Relaxed structures from a DFT study of interstitial N in GaAs (F-43m)

They can include metastable forms and reference structures, such as a clean host or a free molecule. Learned potentials proposed many of the starting structures, and made any amorphous part.

A periodic cell (As108Ga108N, charge -1), relaxed in HSE06:
217
Lattice="0 0 -17.0037 17.0042 0 0 0 -17.0043 0" pbc="T T T"
Ga 5.691 -17.002 -16.998
Ga 8.512 -14.162 -16.998
Ga 14.133 -14.129 -16.993
Ga 5.642 -11.359 -16.999
Ga 11.335 -11.324 -16.998
Ga 8.503 -8.537 -16.996
Ga 14.178 -8.503 -17.002
Ga 5.731 -5.722 -16.996
Ga 11.31 -5.695 -16.997
Ga 3.054 -2.914 -16.99
Ga 14.11 -2.878 -16.973
Ga 8.508 -2.842 -17.001
As 1.283 -15.716 -15.712
As 7.1 -15.579 -15.579
As 12.742 -15.58 -15.58
As 4.21 -12.799 -15.608
As 15.589 -12.758 -15.575
As 9.924 -12.744 -15.58
As 1.416 -9.925 -15.589
As 7.064 -9.936 -15.584
As 12.762 -9.919 -15.581
As 4.255 -7.088 -15.587
As 9.906 -7.113 -15.576
As 15.595 -7.08 -15.587
As 7.108 -4.266 -15.574
As 12.701 -4.284 -15.562
As 1.445 -4.217 -15.635
As 9.919 -1.417 -15.583
As 15.471 -1.461 -15.518
As 4.361 -1.446 -15.523
Ga 2.797 -0.017 -14.264
Ga 8.512 -16.999 -14.162
Ga 0.04 -14.217 -14.211
Ga 5.651 -14.177 -14.177
Ga 11.337 -14.163 -14.162
Ga 2.829 -11.357 -14.177
Ga 8.493 -11.34 -14.168
Ga 14.182 -11.337 -14.166
Ga 0.005 -8.501 -14.171
Ga 5.659 -8.508 -14.164
Ga 11.342 -8.51 -14.163
Ga 8.509 -5.683 -14.157
Ga 14.168 -5.674 -14.168
Ga 2.829 -5.646 -14.194
Ga 0.011 -2.83 -14.193
Ga 11.316 -2.839 -14.151
Ga 14.13 -16.995 -14.126
Ga 5.74 -2.838 -14.114
As 4.212 -15.607 -12.796
As 15.586 -15.576 -12.755
As 1.402 -12.758 -12.758
As 7.072 -12.758 -12.758
As 4.241 -9.929 -12.757
As 9.915 -9.923 -12.752
As 1.425 -7.077 -12.763
As 4.257 -4.25 -12.755
As 15.598 -4.253 -12.767
As 1.419 -1.414 -12.772
As 9.924 -15.58 -12.744
As 12.759 -12.748 -12.748
As 15.593 -9.915 -12.748
As 7.077 -7.091 -12.746
As 12.757 -7.091 -12.745
As 9.912 -4.261 -12.732
As 7.126 -1.409 -12.712
As 12.73 -1.423 -12.729
Ga 5.644 -16.999 -11.358
Ga 2.83 -14.177 -11.356
Ga 17.002 -0.001 -11.35
Ga 11.335 -17 -11.324
Ga 8.493 -14.168 -11.34
Ga 14.18 -14.167 -11.334
Ga 0.007 -11.33 -11.33
Ga 5.662 -11.338 -11.339
Ga 11.336 -11.337 -11.336
Ga 2.83 -8.503 -11.34
Ga 8.5 -8.504 -11.334
Ga 14.177 -8.504 -11.329
Ga 0.003 -5.668 -11.34
Ga 5.656 -5.672 -11.331
Ga 11.345 -5.672 -11.327
Ga 2.829 -2.832 -11.348
Ga 8.512 -2.84 -11.306
Ga 14.182 -2.837 -11.342
As 1.416 -15.589 -9.925
As 7.066 -15.583 -9.935
As 12.76 -15.581 -9.917
As 4.242 -12.756 -9.93
As 9.915 -12.752 -9.923
As 15.593 -12.748 -9.915
As 1.414 -9.901 -9.903
As 7.081 -9.92 -9.921
As 12.753 -9.919 -9.918
As 4.241 -7.088 -9.914
As 9.919 -7.087 -9.917
As 15.595 -7.083 -9.915
As 7.072 -4.256 -9.911
As 12.769 -4.255 -9.918
As 1.416 -4.249 -9.92
As 4.244 -1.417 -9.925
As 9.931 -1.417 -9.918
As 15.592 -1.417 -9.922
Ga 8.506 -16.998 -8.536
Ga 0.005 -14.171 -8.502
Ga 5.66 -14.164 -8.508
Ga 11.341 -14.164 -8.508
Ga 2.831 -11.338 -8.504
Ga 8.5 -11.335 -8.504
Ga 14.177 -11.33 -8.502
Ga 0.009 -8.472 -8.472
Ga 5.663 -8.504 -8.503
Ga 11.339 -8.501 -8.5
Ga 2.827 -5.667 -8.493
Ga 8.497 -5.672 -8.503
Ga 14.187 -5.668 -8.493
Ga 0.002 -2.831 -8.498
Ga 5.654 -2.833 -8.497
Ga 11.342 -2.838 -8.513
Ga 2.832 0 -8.502
Ga 14.177 0.002 -8.502
As 4.256 -15.587 -7.089
As 9.907 -15.576 -7.111
As 15.594 -15.587 -7.082
As 1.425 -12.76 -7.08
As 7.078 -12.746 -7.091
As 12.756 -12.746 -7.091
As 4.242 -9.914 -7.088
As 9.918 -9.917 -7.087
As 15.595 -9.915 -7.083
As 7.08 -7.087 -7.087
As 12.761 -7.087 -7.086
As 9.928 -4.259 -7.099
As 4.234 -4.249 -7.072
As 15.591 -4.242 -7.071
As 1.418 -1.416 -7.079
As 7.123 -1.423 -7.125
As 12.734 -1.409 -7.105
As 1.402 -7.034 -7.034
Ga 5.734 -16.996 -5.725
Ga 11.312 -16.998 -5.693
Ga 2.83 -14.191 -5.651
Ga 8.509 -14.158 -5.681
Ga 14.168 -14.168 -5.673
Ga 0.004 -11.34 -5.668
Ga 5.657 -11.333 -5.671
Ga 11.345 -11.328 -5.671
Ga 2.828 -8.494 -5.666
Ga 8.497 -8.504 -5.671
Ga 14.187 -8.493 -5.667
Ga 5.664 -5.668 -5.668
Ga 11.338 -5.674 -5.673
Ga 8.517 -2.841 -5.683
Ga 14.135 -2.829 -5.693
Ga 17.002 -0.007 -5.654
Ga 0.019 -5.576 -5.575
Ga 2.82 -2.831 -5.639
As 7.107 -15.574 -4.266
As 12.704 -15.564 -4.282
As 15.598 -12.766 -4.254
As 9.913 -12.732 -4.261
As 7.073 -9.912 -4.255
As 12.769 -9.917 -4.255
As 9.928 -7.099 -4.259
As 7.112 -4.267 -4.267
As 12.744 -4.257 -4.257
As 4.363 -1.44 -4.345
As 9.92 -1.419 -4.26
As 15.509 -1.396 -4.297
As 1.445 -15.63 -4.225
As 4.258 -12.756 -4.25
As 1.417 -9.92 -4.249
As 4.235 -7.072 -4.249
As 15.591 -7.071 -4.241
As 1.373 -4.101 -4.101
Ga 3.049 -16.994 -2.929
Ga 14.115 -16.976 -2.877
Ga 8.508 -17.002 -2.842
Ga 0.013 -14.191 -2.832
Ga 11.318 -14.153 -2.838
Ga 5.737 -14.12 -2.834
Ga 2.83 -11.348 -2.832
Ga 8.511 -11.309 -2.838
Ga 14.181 -11.342 -2.836
Ga 0.002 -8.498 -2.83
Ga 5.656 -8.497 -2.832
Ga 11.34 -8.514 -2.836
Ga 8.517 -5.683 -2.84
Ga 14.134 -5.695 -2.828
Ga 2.82 -5.639 -2.831
Ga 5.707 -2.848 -2.847
Ga 11.336 -2.835 -2.835
Ga 16.812 -2.676 -2.673
As 15.477 -15.517 -1.463
As 9.919 -15.583 -1.418
As 4.353 -15.533 -1.445
As 1.42 -12.772 -1.414
As 7.122 -12.715 -1.409
As 12.731 -12.73 -1.422
As 4.244 -9.923 -1.417
As 9.929 -9.918 -1.417
As 15.593 -9.923 -1.416
As 1.417 -7.077 -1.416
As 7.121 -7.122 -1.423
As 12.733 -7.106 -1.409
As 4.359 -4.339 -1.439
As 9.92 -4.259 -1.419
As 15.504 -4.296 -1.395
N 0.33 -1.427 -1.407
As 7.102 -1.419 -1.419
As 12.748 -1.418 -1.419
As 2.079 -1.019 -1.028
Ga 16.681 -0.166 -0.164
Ga 2.794 -14.27 -0.017
Ga -0.001 -11.352 0
Ga 2.831 -8.501 0
Ga 17.002 -5.651 -0.008
Ga 11.336 0 0

A periodic cell (As108Ga108N, charge +1), relaxed in HSE06:
217
Lattice="0 0 -17.0037 17.0042 0 0 0 -17.0043 0" pbc="T T T"
Ga 14.041 -14.097 -16.999
Ga 11.304 -11.3 -17
Ga 0.002 -5.663 -16.994
Ga 5.687 -5.691 -16.99
Ga 8.505 -2.851 -17.002
Ga 16.231 -0.017 -16.987
Ga 2.958 -2.891 -16.936
N 1.062 -0.116 -16.887
As 1.698 -15.768 -15.758
As 7.106 -15.582 -15.581
As 12.697 -15.579 -15.581
As 15.586 -12.789 -15.625
As 4.28 -12.743 -15.587
As 9.908 -12.736 -15.585
As 1.413 -9.927 -15.592
As 7.077 -9.915 -15.583
As 12.768 -9.93 -15.589
As 4.243 -7.088 -15.583
As 9.91 -7.121 -15.577
As 15.59 -7.084 -15.584
As 7.112 -4.282 -15.579
As 12.677 -4.314 -15.558
As 1.428 -4.244 -15.588
As 4.357 -1.452 -15.552
As 9.904 -1.426 -15.578
As 15.319 -1.552 -15.452
Ga -0.001 -14.334 -14.334
Ga 5.69 -14.17 -14.168
Ga 11.305 -14.154 -14.155
Ga 2.825 -11.357 -14.183
Ga 14.185 -11.358 -14.174
Ga 8.495 -11.327 -14.164
Ga 0.004 -8.506 -14.172
Ga 5.652 -8.512 -14.164
Ga 11.351 -8.518 -14.164
Ga 2.836 -5.67 -14.158
Ga 8.508 -5.701 -14.154
Ga 14.17 -5.679 -14.162
Ga 11.296 -2.853 -14.151
Ga 0.018 -2.829 -14.175
Ga 8.505 -0.002 -14.153
Ga 14.023 -16.997 -14.085
Ga 5.736 -2.873 -14.131
Ga 2.958 -0.067 -14.113
As 1.401 -12.862 -12.858
As 15.584 -15.627 -12.79
As 12.755 -12.757 -12.757
As 4.231 -9.935 -12.755
As 9.923 -9.921 -12.75
As 15.595 -9.934 -12.764
As 1.414 -7.087 -12.751
As 15.588 -4.244 -12.76
As 1.428 -1.416 -12.761
As 4.293 -15.584 -12.728
As 9.91 -15.584 -12.736
As 7.085 -12.746 -12.746
As 7.073 -7.101 -12.744
As 12.761 -7.097 -12.745
As 4.261 -4.259 -12.746
As 9.905 -4.276 -12.728
As 7.112 -1.425 -12.722
As 12.677 -1.446 -12.69
Ga 2.829 -14.183 -11.351
Ga 14.185 -14.175 -11.359
Ga 0.008 -11.393 -11.392
Ga 11.298 -17.001 -11.292
Ga 8.495 -14.165 -11.327
Ga 5.659 -11.336 -11.335
Ga 11.34 -11.337 -11.336
Ga 2.826 -8.511 -11.334
Ga 8.502 -8.508 -11.332
Ga 14.181 -8.515 -11.333
Ga 5.664 -5.682 -11.322
Ga 11.344 -5.681 -11.323
Ga 17 -5.668 -11.336
Ga 2.836 -2.846 -11.334
Ga 8.508 -2.85 -11.303
Ga 14.17 -2.842 -11.325
Ga 0.002 -0.01 -11.341
Ga 5.687 -0.014 -11.313
As 1.413 -15.593 -9.927
As 7.083 -15.584 -9.91
As 12.768 -15.589 -9.93
As 4.233 -12.754 -9.931
As 9.922 -12.75 -9.921
As 15.594 -12.764 -9.934
As 1.403 -9.944 -9.945
As 7.079 -9.92 -9.921
As 12.755 -9.921 -9.92
As 4.238 -7.092 -9.912
As 9.917 -7.09 -9.914
As 15.59 -7.087 -9.917
As 1.414 -4.253 -9.917
As 7.073 -4.26 -9.903
As 12.761 -4.259 -9.908
As 4.243 -1.421 -9.916
As 9.91 -1.427 -9.883
As 15.59 -1.419 -9.92
Ga 0.004 -14.172 -8.506
Ga 5.655 -14.166 -8.509
Ga 11.351 -14.165 -8.518
Ga 2.827 -11.332 -8.511
Ga 8.502 -11.333 -8.507
Ga 14.18 -11.334 -8.514
Ga 0.004 -8.502 -8.502
Ga 5.666 -8.502 -8.503
Ga 11.339 -8.503 -8.501
Ga 2.826 -5.67 -8.494
Ga 8.502 -5.672 -8.496
Ga 14.181 -5.671 -8.489
Ga 0.004 -2.832 -8.498
Ga 5.652 -2.84 -8.493
Ga 11.351 -2.84 -8.486
Ga 2.83 0 -8.502
Ga 8.488 -0.001 -8.497
Ga 14.176 0 -8.502
As 4.244 -15.584 -7.088
As 9.916 -15.578 -7.117
As 15.59 -15.584 -7.085
As 1.413 -12.748 -7.09
As 7.076 -12.745 -7.1
As 12.76 -12.745 -7.096
As 4.24 -9.911 -7.093
As 9.917 -9.915 -7.089
As 15.589 -9.917 -7.087
As 1.403 -7.059 -7.06
As 7.079 -7.083 -7.084
As 12.755 -7.084 -7.084
As 9.923 -4.254 -7.083
As 4.231 -4.249 -7.069
As 15.595 -4.24 -7.071
As 1.413 -1.412 -7.077
As 7.077 -1.421 -7.089
As 12.768 -1.415 -7.075
Ga 0.002 -16.994 -5.663
Ga 5.68 -16.994 -5.682
Ga 2.839 -14.154 -5.675
Ga 8.512 -14.156 -5.699
Ga 14.168 -14.165 -5.68
Ga 5.666 -11.322 -5.682
Ga 11.344 -11.325 -5.679
Ga 17.001 -11.335 -5.669
Ga 2.827 -8.493 -5.672
Ga 8.502 -8.497 -5.671
Ga 14.18 -8.49 -5.67
Ga 5.659 -5.669 -5.668
Ga 11.34 -5.668 -5.667
Ga 8.495 -2.84 -5.677
Ga 11.304 -0.004 -5.705
Ga 0.008 -5.612 -5.611
Ga 2.825 -2.821 -5.648
Ga 14.185 -2.83 -5.646
As 1.429 -15.58 -4.251
As 7.113 -15.579 -4.283
As 12.687 -15.561 -4.305
As 4.262 -12.743 -4.261
As 9.908 -12.731 -4.274
As 1.414 -9.914 -4.256
As 7.076 -9.904 -4.259
As 12.76 -9.908 -4.259
As 4.233 -7.073 -4.25
As 9.922 -7.083 -4.254
As 7.085 -4.258 -4.258
As 4.28 -1.417 -4.262
As 9.908 -1.419 -4.269
As 15.582 -12.756 -4.248
As 15.594 -7.07 -4.24
As 12.755 -4.247 -4.247
As 15.586 -1.379 -4.216
As 1.401 -4.146 -4.143
Ga 2.946 -16.921 -2.879
Ga 11.301 -14.153 -2.851
Ga 5.741 -14.128 -2.877
Ga 2.839 -11.329 -2.851
Ga 11.305 -2.849 -2.85
Ga 14.041 -0.005 -2.907
Ga 8.505 -17.002 -2.849
Ga 0.023 -14.161 -2.843
Ga 8.512 -11.305 -2.848
Ga 14.168 -11.325 -2.839
Ga 0.004 -8.498 -2.832
Ga 5.655 -8.495 -2.838
Ga 11.351 -8.487 -2.839
Ga 2.828 -5.653 -2.821
Ga 8.495 -5.678 -2.839
Ga 14.185 -5.645 -2.829
Ga 5.69 -2.836 -2.835
Ga -0.001 -2.67 -2.67
As 4.367 -15.549 -1.456
As 15.368 -15.469 -1.536
As 9.905 -15.578 -1.426
As 1.429 -12.753 -1.424
As 7.113 -12.722 -1.425
As 12.687 -12.7 -1.443
As 4.244 -9.917 -1.42
As 9.916 -9.887 -1.426
As 15.59 -9.919 -1.42
As 1.413 -7.077 -1.412
As 7.083 -7.094 -1.421
As 12.768 -7.074 -1.416
As 4.293 -4.276 -1.42
As 9.91 -4.268 -1.42
As 15.584 -4.214 -1.377
As 7.106 -1.423 -1.423
As 12.697 -1.423 -1.425
As 1.697 -1.246 -1.237
Ga 2.946 -14.126 -0.083
Ga 8.505 -14.155 -0.002
Ga 0.002 -11.341 -0.01
Ga 5.68 -11.322 -0.011
Ga 2.83 -8.503 0
Ga 8.488 -8.507 0.001
Ga 14.176 -8.502 0
Ga 11.298 -5.712 -0.003
Ga 14.023 -2.919 -0.008
Ga 5.714 -0.002 0.001
Ga 11.295 -0.001 0.001

A periodic cell (As108Ga108N, net moment 1 μB), relaxed in HSE06:
217
Lattice="0 0 -17.0037 17.0042 0 0 0 -17.0043 0" pbc="T T T"
Ga 2.788 -2.785 -17
Ga 5.663 0.001 -16.994
N 1.059 -16.907 -15.948
As 7.086 -15.585 -15.585
As 12.732 -15.59 -15.598
As 15.575 -12.752 -15.602
As 4.288 -12.728 -15.566
As 9.913 -12.75 -15.592
As 1.415 -9.92 -15.589
As 7.087 -9.911 -15.583
As 12.748 -9.918 -15.593
As 4.243 -7.079 -15.591
As 9.898 -7.1 -15.587
As 15.583 -7.085 -15.594
As 7.077 -4.25 -15.589
As 12.701 -4.304 -15.589
As 1.405 -4.241 -15.6
As 15.456 -1.512 -15.628
As 4.238 -1.39 -15.571
As 9.91 -1.422 -15.592
As 1.72 -15.379 -15.284
Ga 11.327 -14.169 -14.174
Ga 2.839 -11.323 -14.165
Ga 8.513 -11.324 -14.169
Ga 14.163 -11.334 -14.175
Ga 5.663 -8.494 -14.174
Ga 11.338 -8.497 -14.173
Ga 17.001 -8.5 -14.175
Ga 2.826 -5.655 -14.179
Ga 8.494 -5.668 -14.174
Ga 14.177 -5.662 -14.171
Ga 0.005 -2.785 -14.217
Ga 5.661 -2.825 -14.179
Ga 11.326 -2.842 -14.176
Ga 8.501 -0.003 -14.168
Ga 14.148 -0.015 -14.201
Ga 5.704 -14.161 -14.146
Ga 16.974 -14.096 -14.113
Ga 3.016 -16.966 -13.989
As 9.917 -15.588 -12.755
As 15.584 -15.607 -12.776
As 12.751 -12.756 -12.76
As 4.254 -9.911 -12.75
As 9.927 -9.912 -12.752
As 15.588 -9.923 -12.758
As 1.413 -7.079 -12.762
As 7.08 -7.083 -12.755
As 12.759 -7.084 -12.758
As 9.916 -4.259 -12.756
As 4.246 -4.243 -12.759
As 15.603 -4.227 -12.776
As 1.433 -1.389 -12.767
As 12.745 -1.422 -12.76
As 1.439 -12.728 -12.716
As 7.108 -12.735 -12.741
As 7.091 -1.423 -12.748
As 4.398 -15.551 -12.607
Ga 14.17 -14.183 -11.354
Ga 16.998 -5.658 -11.351
Ga 2.859 -14.161 -11.301
Ga 8.515 -14.168 -11.328
Ga 0.001 -11.322 -11.32
Ga 5.673 -11.328 -11.332
Ga 11.34 -11.336 -11.338
Ga 2.831 -8.494 -11.341
Ga 8.501 -8.499 -11.339
Ga 14.171 -8.505 -11.343
Ga 5.662 -5.664 -11.343
Ga 11.337 -5.673 -11.342
Ga 2.826 -2.825 -11.344
Ga 8.504 -2.844 -11.339
Ga 14.173 -2.837 -11.35
Ga 0.01 0.001 -11.342
Ga 11.332 -0.007 -11.34
Ga 5.757 -0.014 -11.247
As 1.419 -15.585 -9.918
As 7.14 -15.577 -9.865
As 12.751 -15.591 -9.928
As 15.584 -12.762 -9.931
As 4.264 -12.735 -9.897
As 9.927 -12.749 -9.916
As 1.421 -9.911 -9.917
As 7.088 -9.913 -9.917
As 12.755 -9.92 -9.924
As 4.25 -7.083 -9.924
As 9.919 -7.085 -9.923
As 15.587 -7.083 -9.932
As 1.415 -4.25 -9.928
As 7.082 -4.254 -9.923
As 12.753 -4.253 -9.931
As 4.256 -1.423 -9.914
As 9.917 -1.422 -9.922
As 15.586 -1.415 -9.931
Ga 5.677 -14.168 -8.489
Ga 11.34 -14.174 -8.505
Ga 17.002 -14.17 -8.507
Ga 2.836 -11.324 -8.492
Ga 8.503 -11.336 -8.502
Ga 14.169 -11.344 -8.512
Ga 5.666 -8.499 -8.503
Ga 11.334 -8.506 -8.508
Ga 16.999 -8.504 -8.515
Ga 2.831 -5.668 -8.511
Ga 8.498 -5.672 -8.507
Ga 14.165 -5.674 -8.515
Ga 5.666 -2.844 -8.501
Ga 11.332 -2.842 -8.513
Ga 16.999 -2.838 -8.513
Ga 2.836 -0.003 -8.504
Ga 8.532 -0.009 -8.473
Ga 14.167 -0.004 -8.512
As 4.25 -15.588 -7.087
As 9.931 -15.584 -7.074
As 15.581 -15.589 -7.095
As 12.753 -12.756 -7.09
As 1.413 -12.75 -7.091
As 7.089 -12.749 -7.077
As 4.252 -9.912 -7.078
As 9.918 -9.92 -7.087
As 15.583 -9.924 -7.099
As 1.417 -7.1 -7.107
As 7.082 -7.085 -7.086
As 12.748 -7.089 -7.094
As 4.249 -4.259 -7.089
As 9.913 -4.254 -7.092
As 15.58 -4.259 -7.101
As 1.413 -1.422 -7.095
As 7.083 -1.422 -7.088
As 12.744 -1.421 -7.1
Ga 2.83 -14.169 -5.678
Ga 8.5 -14.174 -5.664
Ga 14.168 -14.174 -5.674
Ga 5.666 -11.336 -5.664
Ga 11.331 -11.343 -5.673
Ga 17 -11.334 -5.676
Ga 2.831 -8.497 -5.667
Ga 8.497 -8.506 -5.671
Ga 14.161 -8.514 -5.681
Ga 5.663 -5.673 -5.667
Ga 11.327 -5.676 -5.678
Ga 16.993 -5.701 -5.705
Ga 2.829 -2.842 -5.679
Ga 8.492 -2.842 -5.672
Ga 14.153 -2.846 -5.69
Ga 5.665 -0.007 -5.673
Ga 11.331 -0.01 -5.673
Ga 16.993 -0.011 -5.682
As 1.407 -15.59 -4.272
As 7.076 -15.591 -4.254
As 12.736 -15.589 -4.269
As 4.244 -12.756 -4.254
As 9.915 -12.756 -4.252
As 15.582 -12.75 -4.26
As 1.412 -9.918 -4.257
As 12.746 -9.926 -4.259
As 9.91 -7.089 -4.256
As 15.577 -7.1 -4.269
As 1.416 -4.304 -4.304
As 7.074 -4.253 -4.252
As 12.741 -4.26 -4.264
As 4.244 -1.422 -4.26
As 9.905 -1.421 -4.261
As 15.566 -1.431 -4.277
As 7.081 -9.92 -4.249
As 4.246 -7.084 -4.246
Ga 17 -14.177 -2.856
Ga 14.152 -5.692 -2.853
Ga 16.974 -2.918 -2.927
Ga 11.315 -2.846 -2.852
Ga 2.804 -0.015 -2.857
Ga 14.136 -0.013 -2.869
Ga 5.651 -14.183 -2.835
Ga 11.331 -14.174 -2.837
Ga 2.829 -11.334 -2.842
Ga 8.493 -11.345 -2.836
Ga 14.166 -11.337 -2.839
Ga 5.662 -8.505 -2.834
Ga 11.323 -8.514 -2.844
Ga 16.999 -8.501 -2.841
Ga 2.833 -5.662 -2.828
Ga 8.489 -5.674 -2.84
Ga 5.655 -2.837 -2.832
Ga 8.493 -0.004 -2.838
As 15.533 -15.572 -1.472
As 1.376 -1.513 -1.549
As 4.228 -15.607 -1.421
As 9.91 -15.589 -1.423
As 1.403 -12.752 -1.429
As 7.073 -12.762 -1.421
As 12.745 -12.75 -1.423
As 4.246 -9.923 -1.416
As 9.906 -9.924 -1.422
As 15.582 -9.918 -1.423
As 1.411 -7.085 -1.422
As 7.072 -7.083 -1.418
As 12.736 -7.1 -1.428
As 9.904 -4.259 -1.425
As 15.561 -4.277 -1.444
As 4.228 -4.227 -1.402
As 7.074 -1.415 -1.419
As 12.727 -1.431 -1.439
Ga 16.778 -0.228 -0.227
Ga 8.498 -14.17 -0.003
Ga 14.148 -14.177 -0.005
Ga 2.892 -14.095 -0.03
Ga 5.685 -11.322 0.001
Ga 11.329 -11.334 -0.005
Ga 17.001 -11.332 -0.004
Ga 2.83 -8.5 -0.004
Ga 8.49 -8.504 -0.006
Ga 14.164 -8.501 -0.006
Ga 5.654 -5.658 -0.007
Ga 11.3 -5.701 -0.012
Ga 16.993 -5.665 -0.012
Ga 14.078 -2.918 -0.031
Ga 8.491 -2.838 -0.006
Ga 11.323 -0.011 -0.012
